formula  system  theory  remark  Wiberg bond order from Pd to the ligand's carbonyl O  Pd–O(H2O) WBI
[Pd(C5H7O2)(H2O)2]+ in aqueous media  square planar, singlet, ligand bound by 2 carbonyl O; ligand, in any protonation state: acetylacetonate  ωB97M-V/SMD//B3LYP-D4 with no outer waters  a structure keeps a stray imaginary mode  0.43  0.26